Simulation summary

Within GFN1-xTB (tight binding), Mo2TiS8 [P-3m1, trigonal] is found to have an elastic constant C33 of 24.73 GPa, an elastic constant C44 of 25.27 GPa and a Poisson's ratio (Hill average) of 0.254.

Within HSE06, Zn5HgSe6 [P1] is found to have a calculated band gap of 1.24 eV.

MoSr3O6 [C2/m, monoclinic] (-0.75% [010] uniaxial strain) was studied in r2SCAN, where its volume equals 14.8 Å³/atom.

Within HSE06, NiRuW2 [P4/mmm, tetragonal] is found to have a volume of 13.7 Å³/atom.